Calculated properties

[r²SCAN+rVV10] benzaldehyde adsorbed on hydroxylated monoclinic HfO2(-111), with 2.3 terminal OH and 2.3 bridging OH per nm², coverage 0.76 per nm², intact: shortest bond from adsorbate O to surface Hf = 2.28 Å, largest change in C-C bond length on adsorption = -0.026 Å, largest change in C-O bond length on adsorption = 0.021 Å, largest change in C-H bond length on adsorption = -0.010 Å